r2SCAN gives CaLaPt₂Ni₆B₂ (P6/mmm, #191) ((0001) in-plane biaxial strain of +2%, no out-of-plane cell relaxation) a nearest-neighbor distance averaged over all atoms of 2.288 Å, a shortest La–X distance (X in the first shell) of 3.036 Å and a distance from La to its farthest first-shell neighbor of 3.036 Å.
r2SCAN predicts that ZnAu₂Ga (P6₃/mmc, #194) (using the MgAu₂Ga cell parameters) has a nearest-neighbor distance averaged over all atoms of 2.710 Å and an average of the 8 shortest interatomic distances from the Zn site of 2.901 Å.
PBEsol predicts that TaVO₅ (Pmc2₁, #26) ((001) in-plane biaxial strain of +4.5%, no out-of-plane cell relaxation) has a nearest-neighbor distance averaged over all atoms of 1.780 Å, a shortest Ta–X distance (X in the first shell) of 1.827 Å and a distance from Ta to its farthest first-shell neighbor of 2.054 Å.
PBEsol predicts that CoPt₆In (P4/mmm, #123) ((001) in-plane biaxial strain of +1%, no out-of-plane cell relaxation) (remark: not the ground state) has a nearest-neighbor distance averaged over all atoms of 2.731 Å, a shortest Pt–X distance (X in the first shell) of 2.711 Å and a distance from Pt to its farthest first-shell neighbor of 2.864 Å.
HSE06 gives Ag3PS4 (Pmn21) (+2.25% shear strain between [001] and [010]) a nearest-neighbor distance averaged over all atoms of 2.234 Å, a shortest P–X distance (X in the first shell) of 2.038 Å and a distance from P to its farthest first-shell neighbor of 2.057 Å.
r2SCAN gives SrPt2AlGe (P4/nmm) (on the lattice of SrPt2SnGe) a nearest-neighbor distance averaged over all atoms of 2.753 Å and an average of the 4 shortest interatomic distances from the Al site of 2.609 Å.
r2SCAN predicts that Rh₄Ru₅ (I4/mmm, #139) (using the Rh₄Ni₅ cell parameters) has a nearest-neighbor distance averaged over all atoms of 2.569 Å and an average of the 12 shortest interatomic distances from the Ru site of 2.585 Å.
r2SCAN predicts that TlAlPAs (I4₁md, #109) (using the ScAlPAs cell parameters) has a nearest-neighbor distance averaged over all atoms of 2.455 Å and an average of the 6 shortest interatomic distances from the Tl site of 2.725 Å.
r2SCAN gives Sn₄CSi₃ (Amm2, #38) ((001) in-plane biaxial strain of +1%, no out-of-plane cell relaxation) a nearest-neighbor distance averaged over all atoms of 2.334 Å, a shortest C–X distance (X in the first shell) of 2.257 Å and a distance from C to its farthest first-shell neighbor of 2.405 Å.
r2SCAN predicts that L10 NiPt (P4/mmm) (+1.5% shear strain between [001] and [100]) has a nearest-neighbor distance averaged over all atoms of 2.607 Å, a shortest Ni–X distance (X in the first shell) of 2.607 Å and a distance from Ni to its farthest first-shell neighbor of 2.707 Å.
r2SCAN gives IrRuO₃ (Pm3̄m, #221) a nearest-neighbor distance averaged over all atoms of 2.102 Å, a lattice parameter a of 3.882 Å and an average of the 12 shortest interatomic distances from the Ir site of 2.745 Å.
r2SCAN predicts that Ba₃SiO (Pm3̄m, #221) (using the Sr₃SiO cell parameters) has a nearest-neighbor distance averaged over all atoms of 2.730 Å and an average of the 2 shortest interatomic distances from the Ba site of 2.521 Å.
PBEsol predicts that Hf3ZrCN2 (R3m) (remark: doubtful: the cell's symmetry or starting geometry may have kept it from a lower structure) has a nearest-neighbor distance averaged over all atoms of 2.238 Å, a shortest C–X distance (X in the first shell) of 2.227 Å and a distance from C to its farthest first-shell neighbor of 2.287 Å.
r2SCAN predicts that RhSn₂ (Pnma, #62) (shear strain of +1.8% between the [001] and [100] directions) has a nearest-neighbor distance averaged over all atoms of 2.736 Å, a shortest Sn–X distance (X in the first shell) of 2.719 Å and a distance from Sn to its farthest first-shell neighbor of 3.595 Å.
HSE06 gives HfZrO₄ (Cmmm, #65) (shear strain of +2.25% between the [100] and [001] directions) a nearest-neighbor distance averaged over all atoms of 2.081 Å, a shortest O–X distance (X in the first shell) of 2.078 Å and a distance from O to its farthest first-shell neighbor of 2.105 Å.
HSE06 gives In2Ge2O7 (Fd-3m) (+2.4% uniaxial strain along [110], other dimensions held) a nearest-neighbor distance averaged over all atoms of 1.951 Å, a shortest Ge–X distance (X in the first shell) of 1.876 Å and a distance from Ge to its farthest first-shell neighbor of 1.929 Å.
PBEsol gives VNbMoMn (P42/mmc) (on the lattice of VWMoMn) a nearest-neighbor distance averaged over all atoms of 2.607 Å and an average of the 8 shortest interatomic distances from the Nb site of 2.607 Å.
r2SCAN+rVV10 predicts that Sn2CdBr6 (P-31m) (on the lattice of Pb2CdBr6) has a nearest-neighbor distance averaged over all atoms of 2.856 Å and an average of the 6 shortest interatomic distances from the Sn site of 3.004 Å.
r2SCAN predicts that Sr₃W₂N₆ (I4/mmm, #139) (using the Ca₃W₂N₆ cell parameters) has a nearest-neighbor distance averaged over all atoms of 2.052 Å and an average first-shell bond length around the Sr site of 2.534 Å.
r2SCAN gives TiAgGe2 (P4/nmm) (on the lattice of HfAgGe2) a nearest-neighbor distance averaged over all atoms of 2.758 Å and an average of the 12 shortest interatomic distances from the Ti site of 2.989 Å.
HSE06 gives SnPbMg₂Se₂Te₂ (P3m1, #156) ((0001) in-plane biaxial strain of -3%, no out-of-plane cell relaxation) a nearest-neighbor distance averaged over all atoms of 2.723 Å, a shortest Mg–X distance (X in the first shell) of 2.531 Å and a distance from Mg to its farthest first-shell neighbor of 2.873 Å.
r2SCAN gives BaRhSbO₆ (P3̄1c, #163) (using the BaRhBiO₆ cell parameters) a nearest-neighbor distance averaged over all atoms of 2.077 Å and an average of the 6 shortest interatomic distances from the Sb site of 2.024 Å.
r2SCAN gives CoPt3Ni2Si3 (Imm2) (+1.5% uniaxial strain along [001], other dimensions held) a nearest-neighbor distance averaged over all atoms of 2.356 Å, a shortest Ni–X distance (X in the first shell) of 2.250 Å and a distance from Ni to its farthest first-shell neighbor of 2.872 Å.
PBEsol predicts that NiMgAs (F-43m) (on the lattice of NiZnAs) has a nearest-neighbor distance averaged over all atoms of 2.426 Å and an average of the 4 shortest interatomic distances from the Mg site of 2.426 Å.